According to HSE06, a (100) slab of CdCoOS (P4/nmm) (thickness t = 11.2 Å) (remark: doubtful: the run may have ended in a false, metastable or unconverged electronic or spin state) has a work function of 4.40 eV.

According to PBEsol, Pt substituting for Au (next to 6 Bi and 2 Cu) in Au2Cu4Sn3Bi3 (P3m1) (1 in 6) has a density of states within about 0.4 eV of the Fermi level of 0.411 states/eV per atom.